DFT results

Task: estimate the HSE06+SOC result for conduction electrons in Ba₃(PSe₄)(PO₄) [P1̄].
Answer: Seebeck coefficient at 900 K (doping 1e+18 per cm³) -626 μV/K, Seebeck coefficient at 900 K (doping 1e+19 per cm³) -428 μV/K, Seebeck coefficient at 900 K (doping 1e+20 per cm³) -231 μV/K and Seebeck coefficient at 900 K (doping 1e+21 per cm³) -49 μV/K

Task: estimate the r2SCAN+SOC result for conduction electrons in BaMgF₄ [Cmcm].
Answer: Seebeck coefficient at 600 K (doping 1e+18 per cm³) -498 μV/K, Seebeck coefficient at 600 K (doping 1e+19 per cm³) -302 μV/K and Seebeck coefficient at 600 K (doping 1e+20 per cm³) -127 μV/K

Q: What does r2SCAN+rVV10 give for Cu2MoSe4 [P-42m] (at 600 K)?
A: The cubic forces at classical thermal displacements percent of harmonic is 25, the four phonon percent of heat carrying phonons scattering is 19 and the tunnelling percent of conductivity is 5.

Task: estimate the r2SCAN+SOC result for rock-salt ScP [Fm-3m] (remark: The undoped crystal's own electrons and holes change the coefficient by 10 μV/K or more up to 10²¹ per cm³ at 300 K, up to 10²¹ at 600 K and up to 10²¹ at 900 K, and the second set's often at heavier doping and lower temperature too. Those values, of which some even have their sign reversed, hang on the overlap, and on giving electrons and holes the same relaxation time. r2SCAN can close a real gap. HSE06 gives these bands no gap).
Answer: undoped conductivity over relaxation time (300 K) 150 ×10¹⁸ per Ω m s, undoped conductivity over relaxation time (600 K) 150 ×10¹⁸ per Ω m s and undoped conductivity over relaxation time (900 K) 150 ×10¹⁸ per Ω m s